Sr2MgCuZn2 in #72 by r2SCAN => colour parameter L* 84, CIELAB a* (+ red, − green) -1, b* (CIELAB color) -1, C*ab 2